Simulation summary

When Si-N bond breaking by H2O (NH3-assisted, aqueous, Si3N4 cluster model SiH(OH)2-NHSiH3) (plus 3 explicit H2O, etchant conc. 1 M, proceeding associatively) is calculated with ωB97M-V/C-PCM//B3LYP-D4 (remark: this method missed its lab check), the Gibbs energy of the reactant complex relative to the separated reactants (25 °C) is 28.0 kJ/mol, the Gibbs energy of the first transition state relative to the separated reactants (Si-O forms and H transfer, 25 °C) is 56.9 kJ/mol, the Gibbs energy of the first intermediate relative to the separated reactants (adduct, 25 °C) is 46.8 kJ/mol, the Gibbs energy of the second transition state relative to the separated reactants (H transfer, 25 °C) is 60.7 kJ/mol, the Gibbs energy of the second intermediate relative to the separated reactants (adduct, 25 °C) is 31.8 kJ/mol and the Gibbs energy of the product complex relative to the separated reactants (25 °C) is -4.4 kJ/mol. When the breaking of the Ge-O bond by aqueous F⁻ in germanium silicate modeled as the cluster GeF3-OSi(OH)3 (plus 3 explicit H2O, etchant conc. 1 M, proceeding associatively) is calculated with PBE0-D3(BJ)/SMD//B3LYP-D4 (remark: this method missed its lab check), the Gibbs energy of the reactant complex relative to the separated reactants (25 °C) is 7.2 kJ/mol, the Gibbs energy of the first intermediate relative to the separated reactants (adduct, 25 °C) is -73.8 kJ/mol, the Gibbs energy of the second transition state relative to the separated reactants (Ge-O forms, 25 °C) is -51.1 kJ/mol, the Gibbs energy of the second intermediate relative to the separated reactants (adduct, 25 °C) is -81.7 kJ/mol, the Gibbs energy of the third transition state relative to the separated reactants (2 H transfers, 25 °C) is -51.1 kJ/mol and the Gibbs energy of the third intermediate relative to the separated reactants (adduct, 25 °C) is -63.0 kJ/mol.